DFT results

r2SCAN+rVV10 gives 6H-RbMgCl<sub>3</sub> a depth of the in-gap state of the self-trapped hole of 2.80 eV and a self-trapping energy of the hole polaron of 0.89 eV.
r2SCAN+rVV10 gives Zn<sub>3</sub>(AsO<sub>4</sub>)<sub>2</sub> in P2<sub>1</sub>/c a depth of the in-gap state of the self-trapped hole of 1.60 eV and a self-trapping energy of the hole polaron of 0.62 eV.
r2SCAN predicts that TlBS<sub>2</sub> in R-3m has a depth of the in-gap state of the self-trapped hole of 0.59 eV and a self-trapping energy of the hole polaron of 0.18 eV.
r2SCAN gives Hf7ZrO16 in I-4m2 a depth of the in-gap state of the self-trapped hole of 2.55 eV and a self-trapping energy of the hole polaron of 0.87 eV.
r2SCAN+rVV10 gives BaSnS<sub>3</sub> in Pnma a depth of the in-gap state of the self-trapped hole of 0.37 eV and a self-trapping energy of the hole polaron of 0.09 eV.
r2SCAN predicts that spinel ZnGa2O4 in Fd-3m has a depth of the in-gap state of the self-trapped hole of 0.94 eV, a self-trapping energy of the hole polaron of 0.20 eV and a depth of the self-trapped hole level on O of 0.94 eV.
r2SCAN predicts that Sr3(BO3)2 in R-3c has a depth of the in-gap state of the self-trapped hole of 2.13 eV and a self-trapping energy of the hole polaron of 0.753 eV.
r2SCAN+rVV10 gives AuSbSO2F6 in P21/c a depth of the in-gap state of the self-trapped hole of 1.26 eV and a self-trapping energy of the hole polaron of 0.60 eV.